Calculated properties

Formula & Space group & Case & Method & Remark & Result \\
\hline
hexafluoroacetylacetone (enol) adsorbed on Mo(110), with half a layer of O in threefold hollows (2×1) & - & coverage 0.89 per nm², intact & r²SCAN+rVV10 & not checked against measurements; at best metastable, as a reacted form is lower in r2SCAN+rVV10 & adsorption energy (negative if bound) -1.60 eV \\
Ge & - & As at an interstitial site & HSE06 & - & distance from the As atom to its nearest neighbour, Ge (charge +1) 2.42 Å; distance from the As atom to its nearest neighbour, Ge (charge -1) 2.28 Å \\
a-Al$_2$O$_3$, surface OH number density = 7.2 per nm² & - & etch step *Al + *OH + HF(g) + H2O(g) → *Al-F + H2O(g) + H2O(g) (HF turning OH into H2O, with H2O as the proton's relay), 1.11 nm² cell & r²SCAN+rVV10 & one patch of a glass that a learned potential made; the surface is metastable, as it has a lower form & zero-point correction to the activation barrier (from the adsorbed state) 0.03 eV; zero-point correction to the transition-state energy (relative to the separated reactants) 0.22 eV; zero-point correction to the co-adsorption energy of both molecules before reaction 0.19 eV; zero-point correction to the reaction energy (from the separated reactants to the separated products) 0.02 eV \\
NF$_3$/β-Si$_3$N$_4$(0001) with 6.0 OH and 6.0 NH per nm² & - & coverage 0.67 per nm², intact & r²SCAN+rVV10 & not checked against measurements; the surface is metastable, as it has a lower form & adsorption energy (negative if bound) -0.30 eV \\
reaction Mo((CH3)3CNH)(NH)* → Mo((CH3)3CNH2)N* on Mo/N-terminated β-Mo2N(001) & - & - & harmonic transition-state theory on optB88-vdW//rev-vdW-DF2 & the same calculation in rev-vdW-DF2 missed its lab check on barriers & log10 of the forward rate constant in s⁻¹ (200 °C) -10.4; log10 of the forward rate constant in s⁻¹ (300 °C) -6.2; log10 of the forward rate constant in s⁻¹ (400 °C) -3.2; log10 of the backward rate constant in s⁻¹ (300 °C) 1.0 \\
3C-SiC & - & Rh substituting for C, charge +1 & r2SCAN & - & displacement of Rh from the lattice site 0.00 Å \\
gaseous Bi(NH2)2 & - & name: diamidobismuth & binary-encounter-Bethe (BEB) theory on Hartree-Fock orbitals with an ωB97M-V threshold & not checked against measurements & total electron-impact ionization cross section at 8 eV 0.235 Å²; total electron-impact ionization cross section at 10 eV 0.713 Å²; total electron-impact ionization cross section at 12 eV 1.42 Å²; total electron-impact ionization cross section at 15 eV 2.80 Å²; total electron-impact ionization cross section at 20 eV 4.90 Å²; total electron-impact ionization cross section at 30 eV 7.73 Å² \\
technetium–platinum neutral-atom pair in isolation & - & lowest electronic state found, head-on collision, by centre-of-mass energy & scalar-relativistic CCSD(T) & not checked against measurements; lacks spin-orbit coupling, which matters here & distance of closest approach (at 3 eV) 1.768 Å; distance of closest approach (at 10 eV) 1.614 Å; distance of closest approach (at 30 eV) 1.420 Å \\
Al(CH$_3$) adlayer on Al-terminated Al$_3$Ta(110) & - & 1.4 nm² cell & RPBE//rev-vdW-DF2 & not checked against measurements; at best metastable in rev-vdW-DF2 & mean formation energy per adsorbate (12.9 per nm², against Al(s), CH4(g) and H2(g)) 1.46 eV \\
zinc-blende GeSi & F-43m & interstitial Al, in the growth that favours it most, with chemical potentials relative to the elements of 0 eV for Al & r²SCAN with HSE06 band edges & a lower state may be missing; the defect may not keep this charge in a larger cell; an unsure finite-size correction; not checked against measurements & formation energy with Fermi level at valence band top (charge +3) 3.28 eV \\
reaction Al(N(CH3)2)2(Cp)* → Al(N(CH3)2)2* + (Cp)* on Al-terminated Al3Ti(110) & - & - & RPBE//rev-vdW-DF2 & this method puts whole depositions too far uphill & reaction energy (each species adsorbed separately) -0.62 eV \\
silanol-terminated SiO$_2$(101) in the α-cristobalite structure, α$_{OH}$ = 4.9 OH/nm² (single silanols only) & - & reaction O-SiPh(OMe)2* + H2O → O-SiPh(OH)(OMe)* + MeOH (co-reactant's ligand exchange; following O-H* + SiPh(OMe)3 → O-SiPh(OMe)2* + MeOH; the grafted Si is bonded to one O of the surface), 1.63 nm² cell & ωB97M-V//r²SCAN+rVV10 & not checked against measurements & adsorption energy before reaction (negative if bound) -0.75 eV; reaction energy (from the separated reactants to the separated products) 0.11 eV; reaction energy (from the separated reactants to the separated products, at the best site found) -0.03 eV; reaction energy (from the separated reactants to the adsorbed products, before desorption) -0.61 eV; desorption energy of the gaseous product 0.72 eV \\
amorphous InGaZnO4 with 6.9 OH per nm² & - & reaction O-TiCl3* + H2O → O-TiCl2(OH)* + HCl (co-reactant's ligand exchange; following O-H* + TiCl4 → O-TiCl3* + HCl; the grafted Ti is bonded to one O and one OH of the surface), 1.16 nm² cell & r²SCAN+rVV10 & one patch of a glass that a learned potential made & zero-point correction to the activation barrier (from the adsorbed state) -0.01 eV; zero-point correction to the transition-state energy (relative to the separated reactants) 0.09 eV; zero-point correction to the adsorption energy before reaction 0.10 eV; zero-point correction to the reaction energy (from the separated reactants to the separated products) -0.04 eV \\
bare W(110) versus amorphous SiO2 with 4.1 OH per nm² & - & initial uptake of (cyclopentadienyl)tris(dimethylamido)hafnium after the inhibitor trimethoxy(propyl)silane (100 Pa; a full layer wherever it stays), precursor at 10 Pa & transition-state theory on rev-vdW-DF2//r²SCAN+rVV10 (no better than guessing on published processes) & this method missed its lab check on sticking probabilities; first steps on ideal surfaces, not a film's selectivity; one patch of a glass that a learned potential made; the slab has a lower form; this approach missed its lab check on selectivity & log10 of the uptake rate on W(110) over that on SiO2 (150 °C) -21.5 \\
silicon–hydrogen bond scission in SiH$_3$-H on reaction with OH⁻ under aqueous conditions & - & 3 further explicit waters, etchant at 1 mol/L, associative path & ωB97M-V/SMD//B3LYP-D4 & this method missed its lab check & Gibbs energy barrier at 25 °C (largest rise from the reactants or any minimum reached first) 65.7 kJ/mol; log10 of the Eyring rate per bond in s⁻¹ (25 °C, 1 mol/L of etchant) 1.3; log10 of the second-order Eyring rate constant per bond in L mol⁻¹ s⁻¹ (25 °C, dilute limit) 1.3 \\
Ti & P63/mmc & O trapped at a vacancy, O next to 5 Ti, including the vacancy's formation, O taken from O2 gas & r²SCAN+rVV10 on rescaled r²SCAN geometries & not checked against measurements; a site further from the vacancy may bind it more & solution energy (without zero-point energy) -3.73 eV; solution energy (with zero-point energy from r2SCAN) -3.70 eV \\
wurtzite ZnO & P63mc & F on O's site next to N on O's site, charge +1, spin 1/2, about Cs symmetry, nucleus: O with 4 Zn at 1.92 to 1.99 Å, 3.24 Å from the atom with the most spin, mean of 2 alike & HSE06 & - & isotropic ¹⁷O hyperfine coupling a -1.31 MHz; axial ¹⁷O hyperfine coupling b (A∥ = a + 2b) -2.29 MHz; quadrupole coupling eQVzz/h of ¹⁷O -0.58 MHz; field-gradient asymmetry η 0.57; net spin on the atom (in its Voronoi cell) 0.010 electrons; net p spin on the atom (in its PAW sphere) 0.010 electrons \\
GaN & P6$_3$mc & Ga-site In at an a-type TED, Burgers vector 1/3⟨11-20⟩, line along [0001], glide plane (1-100), core structure: 5/7 ring, one defect per 10.4 Å of line & r2SCAN & this method missed its lab check in Si; the core itself may hold these carriers & binding energy to the dislocation (positive if they attract, Fermi level 1.14 eV above the valence band) 0.97 eV; binding energy to the dislocation (positive if they attract, Fermi level 1.99 eV above the valence band) 1.10 eV \\
B19 AuCd & Pmma & - & LAK & not checked against measurements & ballistic conductance per area (across the (001) plane) 0.781 ×10¹⁵ S/m²; ballistic conductance per area (across the (100) plane) 0.817 ×10¹⁵ S/m²; ballistic conductance per area (across the (010) plane) 0.807 ×10¹⁵ S/m²; ballistic conductance per area (across the (110) plane) 0.810 ×10¹⁵ S/m²; ballistic conductance per area (across the (101) plane) 0.813 ×10¹⁵ S/m²; ballistic conductance per area (across the (011) plane) 0.792 ×10¹⁵ S/m² \\
gas-phase reaction SiHCl3 + NH3 → SiHCl2(NH2) + HCl & - & - & transition-state theory on ωB97M-V//PBE0-D3(BJ) & not checked against measurements; the barrier from the reactants' complex may be much higher & log10 of the rate per molecule in s⁻¹ under 100 Pa of the co-reactant (200 °C) -3.5; log10 of the rate per molecule in s⁻¹ under 100 Pa of the co-reactant (300 °C) -2.4; log10 of the rate per molecule in s⁻¹ under 100 Pa of the co-reactant (400 °C) -1.6 \\
Pt on free-standing graphene with an N_4 divacancy (N substituting rim carbons) & - & where it lands, in a periodic sheet of 70 atoms & r²SCAN+rVV10 & - & work function (on the atom's side) 4.21 eV \\
rutile TiO2 & P42/mnm & S on O's site & DD-RSH-CAM & this charge state isn't settled & distance from the S atom to its nearest neighbour, O (charge +6) 1.50 Å; displacement of the S atom from the lattice site (charge +6) 1.66 Å; distance from the S atom to its nearest neighbour, Ti (charge 0) 2.27 Å; displacement of the S atom from the lattice site (charge 0) 0.27 Å \\
gas-phase DEA reaction AlClBr + e⁻ → AlBr + Cl⁻ & - & - & CCSD(T)//ωB97X-D3(BJ) & not checked against measurements & thermochemical threshold energy at 0 K -0.55 eV \\
gaseous MoF5(NH2) & - & name: amidopentafluoromolybdenum & B2GP-PLYP-D3(BJ)//ωB97X-D3(BJ) & not checked against measurements & vertical ionization energy 11.66 eV; adiabatic ionization energy 10.33 eV; vertical electron affinity 2.64 eV; adiabatic electron affinity 3.45 eV; anion vertical detachment energy 3.77 eV \\
H loss from SiH$_2$I$_2$* to give SiHI$_2$* and H* on Si-terminated C49-TiSi$_2$(021) (a axis shortest, b axis longest) & - & - & optB88-vdW//rev-vdW-DF2 & the same calculation in rev-vdW-DF2 missed its lab check; it probably has a faster way to split; the saddle is mainly another motion than the bond's breaking; further bonds break past the saddle & activation barrier from the adsorbed reactant 0.25 eV; energy of the transition state relative to the gas-phase reactant -0.34 eV \\
amorphous InGaO_x (In/Ga = 1/5) & - & Ga atom (bonded to 4 O; 3.94 Å from the defect) at an O vacancy (charge 0; the missing O was bonded to 1 In and 3 Ga; nearest metals Ga at 1.3 Å, In at 2.2 Å, Ga at 2.4 Å, Ga at 3.0 Å and In at 3.5 Å) & HSE06 on r²SCAN geometries & such values missed their lab check; a learned potential made the glass & quadrupole coupling C_Q of ⁷¹Ga 24.1 MHz \\
interstitial H in amorphous In-Ga-Zn oxide (In:Ga:Zn = 1:1:4) & - & mean over samples & DD-PBE0 & a learned potential made the glass; not checked against measurements & transition level below conduction band (+1/-1, between each charge's most stable site, counting only the hydride at -1) -0.41 eV \\
gaseous IrCp(cod) & - & cod: 1,5-cyclooctadiene & PBE0-D3(BJ) & - & dipole moment 0.90 D; HOMO energy -5.67 eV; computed HOMO-LUMO gap 5.47 eV; zero-point energy 703.3 kJ/mol; standard entropy at 298 K 458 J/(mol K); harmonic wavenumber of the strongest infrared band 3009 cm-1 \\
N$_2$O on AlN(0001) with 75% of top Al sites capped by NH$_2$ and 25% by NH$_3$ & - & coverage 1.00 per nm², intact & r²SCAN+rVV10 & not checked against measurements; the slab has an unscreened polarization field & adsorption energy (negative if bound) -0.22 eV \\
added Mo atom in a-Al$_2$O$_3$ & - & charge +4, mean over cells' lowest sites & r2SCAN & this method missed its lab check; a learned potential made the glass & distance from Mo to its nearest atom 1.88 Å \\
interstitial H near the SiO$_2$/Si(001) interface & - & 7.1 Å into the Si from interface 1, bonded to 2 Si at charge +1, bonded to 1 Si at charge -1 & HSE06 & one site in one model; its depth differs with its charge; this method missed its lab check; includes rebonding & mass-weighted displacement ΔQ between the charge states (+1/-1) 4.9 amu^½ Å \\
amorphous phase of In-Ga-Zn-O with 1:1:2 cation stoichiometry & - & Ga atom (bonded to 4 O at 1.81 to 1.86 Å), defect-free, quenched sample 2 & r²SCAN with semicore states & such values missed their lab check; a learned potential made the glass & quadrupole coupling C_Q of ⁷¹Ga 13.6 MHz \\